Simulation summary

When tetragonal P42/nmc ZrO2 with La substituting 12.5% of the cation sites and charge-compensating vacancies on 3.12% of the O sites (stress-free, one quasi-random Zr28La4O62 cell) is calculated with r²SCAN (remark: not checked against measurements; the tetragonal cell is distorted, and is tetragonal only on average), the calculated E_g (counting any defect levels) is 4.3 eV.